First-principles data

Calculations on the gas-phase reaction ZnH(OH) → ZnH + OH with a collision-limit estimate on PBE0-D3(BJ) (remark: not checked against measurements) yield a log10 of an upper bound on the high-pressure rate constant in s⁻¹ (200 °C) of -28.3, a log10 of an upper bound on the high-pressure rate constant in s⁻¹ (300 °C) of -20.4 and a log10 of an upper bound on the high-pressure rate constant in s⁻¹ (400 °C) of -14.8.